tetragonal CsO2 by DFT-LDA → lowest optical phonon at the zone centre (negative if imaginary) 154.7 cm⁻¹
InGaS2 (R3m), +1% biaxial strain in the (0001) plane by MACE-MPA-0+D3(BJ) (machine-learned potential) → lowest optical phonon at the zone centre (negative if imaginary) 65.77 cm⁻¹
rock-salt CaS (Fm-3m), +2.4% biaxial strain in the (111) plane, other dimensions held by DFT (PBE) → lowest optical phonon at the zone centre (negative if imaginary) 190.5 cm⁻¹, mean electronic relative permittivity 4.902, long-wavelength refractive index (mean over directions) 2.214, birefringence (extraordinary less ordinary index) -0.011
KCdCl3 (Pm-3m) by DFT (PBE) → lowest optical phonon at the zone centre (negative if imaginary) -27.89 cm⁻¹